Q: What does DFT (r2SCAN) give for MnS₂Se₂Ti₂ (C2/m, no. 12)?
A: The magnetic moment on the manganese atom is 4.15 Bohr magnetons, the magnetic moment on the titanium atom is -0.60 Bohr magnetons and the magnetic moment on the selenium atom is 0.06 Bohr magnetons.

Q: What does r2SCAN+rVV10 give for Cs2LaNpSe4 (P-3m1)?
A: The magnetic moment on the neptunium atom is 3.76 Bohr magnetons.

Q: What does r2SCAN+U give for IrMn₂O₉Ra₃ (R-3m, no. 166)?
A: The magnetic moment on the manganese atom is 3.27 Bohr magnetons and the magnetic moment on the iridium atom is -0.92 Bohr magnetons.

Task: estimate the r2SCAN+U result for Au₂NiO₆Tl (C2/c, no. 15).
Answer: magnetic moment on the nickel atom 1.14 Bohr magnetons

Q: What does DFT (r2SCAN) give for ScY₃ (Cmcm, no. 63)?
A: The magnetic moment on the scandium atom is 0.62 Bohr magnetons.

Q: What does r2SCAN+rVV10 give for Ba₂NiRh (R3m, no. 160)?
A: The magnetic moment on the nickel atom is 0.08 Bohr magnetons and the magnetic moment on the rhodium atom is 0.04 Bohr magnetons.

Q: What does DFT (r2SCAN) give for Cs₃F₆Gd (I4/m, no. 87)?
A: The magnetic moment on the gadolinium atom is 6.84 Bohr magnetons.

Task: estimate the DFT (r2SCAN) result for CaPdY (C2/m, no. 12).
Answer: magnetic moment on the yttrium atom 0.03 Bohr magnetons

Q: What does DFT (r2SCAN) give for Ge₂MnRuY (I-4m2, no. 119)?
A: The magnetic moment on the yttrium atom is -0.10 Bohr magnetons, the magnetic moment on the manganese atom is 3.26 Bohr magnetons, the magnetic moment on the ruthenium atom is -0.07 Bohr magnetons and the magnetic moment on the germanium atom is -0.06 Bohr magnetons.

Task: estimate the DFT (r2SCAN) result for B₂K₂O₆Pu (R-3m, no. 166).
Answer: magnetic moment on the plutonium atom 3.56 Bohr magnetons

Q: What does r2SCAN+U give for Br₈Ca₂NpRb (P2/m, no. 10)?
A: The magnetic moment on the neptunium atom is 3.78 Bohr magnetons.

Task: estimate the r2SCAN+U result for BMnO₄Sr (Pnma, no. 62).
Answer: magnetic moment on the manganese atom 3.29 Bohr magnetons

Task: estimate the r2SCAN+rVV10 result for As₂GaY₆ (P-62m, no. 189).
Answer: magnetic moment on the gallium atom -0.09 Bohr magnetons

Task: estimate the DFT (r2SCAN) result for Al₂CrCuIr₂Zr₂ (P-4m2, no. 115).
Answer: magnetic moment on the zirconium atom -0.08 Bohr magnetons, magnetic moment on the chromium atom 3.18 Bohr magnetons, magnetic moment on the copper atom -0.04 Bohr magnetons and magnetic moment on the aluminum atom -0.04 Bohr magnetons

Q: What does r2SCAN+U give for Ba₂O₆WY (P4₂/m, no. 84)?
A: The magnetic moment on the tungsten atom is 0.43 Bohr magnetons.

Task: estimate the DFT (r2SCAN) result for As₂FeMn₂ (Ibam, no. 72).
Answer: magnetic moment on the manganese atom 4.11 Bohr magnetons, magnetic moment on the iron atom -2.59 Bohr magnetons and magnetic moment on the arsenic atom -0.05 Bohr magnetons

Task: estimate the r2SCAN+U+rVV10 result for C₆H₁₂K₂MnN₈O₁₆ (P-1, no. 2).
Answer: magnetic moment on the manganese atom 4.24 Bohr magnetons

Q: What does r2SCAN+U give for Cs3UF8 (P63mc)?
A: The magnetic moment on the uranium atom is 0.87 Bohr magnetons.

Task: estimate the DFT (r2SCAN) result for Ga₄Mn₅V (P4/mmm, no. 123).
Answer: magnetic moment on the vanadium atom -1.83 Bohr magnetons

Q: What does DFT (r2SCAN) give for Ge₄Ni₃RhSr₂ (P-4m2, no. 115)?
A: The magnetic moment on the rhodium atom is 0.13 Bohr magnetons.

Task: estimate the r2SCAN+rVV10 result for Al₂EuTe₄ (P4/nbm, no. 125).
Answer: magnetic moment on the europium atom 6.96 Bohr magnetons

Q: What does r2SCAN+U+rVV10 give for MnPa6Cl15 (Fmm2)?
A: The magnetic moment on the manganese atom is -1.14 Bohr magnetons.

Q: What does DFT (r2SCAN) give for EuMgZn (P-62m, no. 189)?
A: The magnetic moment on the europium atom is 6.94 Bohr magnetons and the magnetic moment on the magnesium atom is 0.03 Bohr magnetons.

Task: estimate the DFT (r2SCAN) result for CuMg₇O₈ (P4/mmm, no. 123).
Answer: magnetic moment on the copper atom 0.65 Bohr magnetons